Computed values

Compound, Space group, Case, Functional, Remark, Result, lab value
GeS2, "I-42d, no. 122", "Na incorporated on the Ge sublattice (NaGe), on 1 of 10 sublattice sites", DFT-LDA, -, M_tot per cell 0.999 μ_B; maximum local spin moment 0.290 μ_B, -
ZnO, "R3m, no. 160", "neutral O monovacancy (VO) (site 1 of 3), 24-site supercell, μ_O at the O-rich limit", DFT-LDA, doubtful: it includes the strain energy of another functional's geometry, defect formation enthalpy ΔHf 4.4 eV, -
Bi2O2Te, "I4/mmm, no. 139", "Lu incorporated on the Bi sublattice (LuBi), on 1 of 10 sublattice sites", r2SCAN meta-GGA, -, ΔE_sub -5.4 eV, -
Pt3AuZn2(110) surface, "P4/mmm, no. 123", film 10.1 angstroms in thickness, r2SCAN meta-GGA, -, workfunction 5.0 eV, -
scheelite YNbO4, -, "Bi incorporated on the Nb sublattice (BiNb), on 1 of 8 sublattice sites", GW (G0W0@PBEsol), -, theoretical width of the largest electronic gap close to EF 3.583 eV; theoretical E_LUMO − E_HOMO 3.583 eV, undoped YNbO4 (C2/c): optical gap 4.4 eV (luminescence excitation spectrum)
MnFe2(001) surface, "Fmmm, no. 69", film 17.9 angstroms in thickness, DFT (PBEsol), -, N(E) within ~0.2 eV of EF 1.213 states/eV per atom; spin polarization near the Fermi level 35.98 %; maximum local spin moment 2.201 μ_B, -
TiV2MoN4, P3m1, "neutral V vacancy (site 1 of 2), 32-atom cell, from the pure elements", PET-MAD-S 1.6 (machine-learned potential), -, defect formation enthalpy ΔHf 3.9 eV, -
PbO2, "Pnma, no. 62", "Ru incorporated on the Pb sublattice (RuPb), on 1 of 8 sublattice sites", r2SCAN+SOC, -, N(E) within ~0.4 eV of EF 0.174 states/eV per atom, -
MgCuP, P63mc, "(11-20) surface, 5.9 Å film", HSE12s, doubtful: it includes the strain energy of another functional's geometry, surface energy 0.7 J/m^2, -
HfPdCuIn, "F-43m, no. 216", "Ni incorporated on the Pd sublattice (NiPd), on 1 of 8 sublattice sites", HISS, -, N(E) within ~0.4 eV of EF 0.273 states/eV per atom, -
GaAl3As2PBi, "Cm, no. 8", -, GFN1-xTB (tight binding), -, K0 52 GPa, -
Mg2PN3, "Cmc2_1, no. 36", "Re incorporated on the Mg sublattice (ReMg), on 1 of 16 sublattice sites", HSE06 hybrid DFT, -, unit cell dimension a 9.734 angstrom; b-axis lattice constant 5.680 angstrom; lattice parameter c 4.679 angstrom; average bond length at the dopant site (4 nearest neighbors) 2.180 angstrom; relative change in volume per atom 0.320 %, -